Simulation summary

* CuAlSeS (Cc): DFT-PBEsol reciprocal of the direction-averaged inverse hole effective mass 0.452 m_0, G_H 32.23 GPa, Young's modulus (Voigt–Reuss–Hill average) 85.42 GPa, maximum zone-centre vibrational frequency of the computational cell 424.7 cm⁻¹, Hill-averaged Poisson ratio 0.325, longitudinal sound velocity v_l (polycrystalline) 5.397 km s⁻¹
* SrSbAsO₆ (P312): r2SCAN+rVV10 (remark: doubtful) reciprocal of the direction-averaged inverse hole effective mass 4.269 m_0